First-principles data

1. CsCl-type ScAg (110), 7.2 Å thick: PBEsol average nearest-neighbor distance 2.859 angstrom, z_max − z_min of the slab's atomic positions 4.769 angstrom, smallest interatomic separation 2.796 angstrom
2. SiC (112̄0) in P3m1, 7.7 Å thick: PBE average nearest-neighbor distance 1.734 angstrom, z_max − z_min of the slab's atomic positions 6.410 angstrom, smallest interatomic separation 1.361 angstrom
3. Ga₂AlSb₃ (100) in Imm2, 4.3 Å thick: r2SCAN average nearest-neighbor distance 2.608 angstrom, z_max − z_min of the slab's atomic positions 2.741 angstrom, smallest interatomic separation 2.602 angstrom
4. SnSiO₄ (010) in Cmmm, 9.8 Å thick: PBE average nearest-neighbor distance 1.863 angstrom, z_max − z_min of the slab's atomic positions 8.844 angstrom, smallest interatomic separation 1.737 angstrom
5. SnPtS₂Se₂ in P2/m, freestanding sheet, thickness 1 layer: rev-vdW-DF2 average nearest-neighbor distance 2.487 angstrom, distance between the outermost atomic planes 3.147 angstrom, cell parameter a 3.689 angstrom, lattice constant b 6.369 angstrom
6. wurtzite MgTe in P63mc, (11-20) surface, 16.0 Å film: PBEsol average nearest-neighbor distance 2.758 angstrom, z_max − z_min of the slab's atomic positions 14.07 angstrom, smallest interatomic separation 2.713 angstrom
7. NbSSe in R3m, sheet, 1 layer: PBE+D3(BJ) average nearest-neighbor distance 2.510 angstrom, distance between the outermost atomic planes 3.241 angstrom, cell parameter a 3.371 angstrom
8. ScAlN₂ (112̄0) in R3̄m, 7.6 Å thick: PBE average nearest-neighbor distance 2.046 angstrom, z_max − z_min of the slab's atomic positions 6.302 angstrom, smallest interatomic separation 1.941 angstrom
9. LaAgO₂ (112̄0) in R3̄m, 7.6 Å thick: PBEsol average nearest-neighbor distance 2.078 angstrom, z_max − z_min of the slab's atomic positions 5.346 angstrom, smallest interatomic separation 1.996 angstrom
10. NbN in I41md, (110) surface, 4.1 Å film: r2SCAN average nearest-neighbor distance 2.082 angstrom, z_max − z_min of the slab's atomic positions 2.872 angstrom, smallest interatomic separation 2.050 angstrom
11. GeO₂ (001) in Pa3̄, 9.5 Å thick: PBE average nearest-neighbor distance 1.816 angstrom, z_max − z_min of the slab's atomic positions 9.195 angstrom, smallest interatomic separation 1.736 angstrom
12. ZnP₂ (001) in P4₁2₁2, 4.6 Å thick: PBEsol average nearest-neighbor distance 2.215 angstrom, z_max − z_min of the slab's atomic positions 2.788 angstrom, smallest interatomic separation 2.171 angstrom
13. In₂PSb (112̄0) in R3m, 4.4 Å thick: PBE average nearest-neighbor distance 2.603 angstrom, z_max − z_min of the slab's atomic positions 3.204 angstrom, smallest interatomic separation 2.521 angstrom
14. TiNbO₄ (100) in I4̄m2, 7.8 Å thick: PBEsol average nearest-neighbor distance 1.875 angstrom, z_max − z_min of the slab's atomic positions 6.189 angstrom, smallest interatomic separation 1.777 angstrom
15. B2 AuZn in Pm-3m, (110) surface, 6.7 Å film: PBE average nearest-neighbor distance 2.754 angstrom, z_max − z_min of the slab's atomic positions 4.674 angstrom, smallest interatomic separation 2.747 angstrom
16. η-AuSn₄ (001) in Ccce, 6.5 Å thick: PBEsol average nearest-neighbor distance 2.696 angstrom, z_max − z_min of the slab's atomic positions 4.853 angstrom, smallest interatomic separation 2.679 angstrom